Crystal; System; Functional; Remark; Mean energy of the third-lowest majority-spin Ti d level in the conduction band (above the valence band edge) [eV]; Bottom of the third-lowest majority-spin Ti d level in the conduction band (above the valence band edge) [eV]; Top of the third-lowest majority-spin Ti d level in the conduction band (above the valence band edge) [eV]; Filling of the third-lowest majority-spin Ti d level in the conduction band [%]; Share on Ti of the third-lowest majority-spin Ti d level in the conduction band [%]
Ti-substituted α-Ga2O3 (R-3c) ([Ti] = 2.6×10²¹ cm⁻³, 6.25% of Ga sites); periodic array of neutral dopants, undoped r2SCAN lattice, site symmetry 1, no SOC; DFT (r2SCAN); "not checked against measurements; another form is close in energy, and other methods may prefer it"; 6.87; 6.35; 7.89; 0.0; 45